Formula  System  Functional  Remark  Base-10 logarithm of the forward reaction rate constant in s⁻¹ at 200 °C  Base-10 logarithm of the forward reaction rate constant in s⁻¹ at 300 °C  Base-10 logarithm of the forward reaction rate constant in s⁻¹ at 400 °C  log10 kb (s⁻¹ per site, unit coverages) at 300 °C
the reaction Ru(chd)* → Ru(cyclo[CH2CHCHCHCHCH])* + H* on Ru(10-11)  chd: 1,3-cyclohexadiene  harmonic transition-state theory on rev-vdW-DF2  this method missed its lab check on barriers; the barrier may be too low, as DFT didn't follow the whole path  8.3  9.2  9.9  2.4